Computed values

HSE06 predicts that Ni₂La₂Ca₄SrBa [I4/mmm, #139] has a volume of 37.3 Å³ per atom.
HSE06 predicts that TaTiCN [Imm2] has a calculated band gap of 0.00 eV.
SevenNet-0 (machine-learned potential) gives Ir₄TaMg₃ [P4/mmm, #123] a lowest optical phonon at the zone centre (negative if imaginary) of 58.03 cm⁻¹.
PBEsol predicts that KSbF₆ [R3̄, #148] has a shear modulus (Hill average) of 6.36 GPa, a Young's modulus (Hill average) of 16.48 GPa, an elastic constant C11 of 23.94 GPa, an elastic constant C12 of 11.39 GPa and an elastic constant C13 of 6.63 GPa.
GLLB-SC predicts that CuAu-ordered GaAlN2 [P-4m2] has a calculated band gap of 4.53 eV.
HSE06 predicts that Cd₄Zn₂SeTe₅ [P3m1, #156] (under biaxial strain of +3% in the (0001) plane) has a volume of 33.4 Å³ per atom.
rVV10 predicts that Zr₂IClBr₄ [Pm, #6] has an energy of formation of -1.65 eV per atom.
HSE06 gives MgCu2GeTe4 [I-42m] (at 6 GPa) a calculated smallest direct gap of 1.228 eV.
PET-MAD-S 1.6 (machine-learned potential) gives InAl4N5 [Imm2] an energy of formation of -1.30 eV per atom.
r2SCAN predicts that Ge₂Sn [Imm2, #44] has a density of states within about 0.2 eV of the Fermi level of 0.019 states/eV per atom.
HSE06+D3(BJ) gives Pt₃Te₅Se [R3, #146] a density of states within about 0.4 eV of the Fermi level of 0.296 states/eV per atom and an energy of mixing from PtSe2 and PtTe2 in the P-3m1 structure of 11.25 meV/atom.
r2SCAN+D3(BJ) gives C4F12P2 [P-1] (at 0.5 GPa) a lowest optical phonon at the zone centre (negative if imaginary) of 20.83 cm⁻¹.
r2SCAN gives SnCoBa₂ [R3m, #160] a volume of 42.1 Å³ per atom.
HSE06 predicts that Cd₃MgTe₄ [P3m1, #156] ([11̄00] axis strained uniaxially by -1%) (remark: without LO-TO splitting) has a top optical phonon of 259 cm⁻¹.
PBEsol predicts that Au2Ag8InSn [Cm] has a density of 11.70 g/cm³, a mean distance to the nearest neighbour of 2.856 Å, a β of the conventional cell of 101.5 °, a mean distance from Sn to its 12 nearest neighbours of 2.941 Å and a mean distance from In to its 12 nearest neighbours of 2.936 Å.
TPSS gives Al₄N₃P [Pm, #6] a volume of 12.6 Å³ per atom.